We ran PBEsol on Ni2MnGa (I4/mmm) and found that its density of electronic states g(E) within roughly 0.2 eV on either side of the Fermi level is 0.451 states/eV per atom, its average band velocity magnitude at EF is 4.438 10⁵ m/s, its spin polarization ratio near the Fermi energy is 7.21 % and its largest atomic spin magnetic moment is 3.117 μ_B. Experimentally, Ni2MnGa (tetragonal martensite) has an ordered moment of 2.83 μB (for Mn, extrapolated to 0 K by fit, polarised neutron scattering).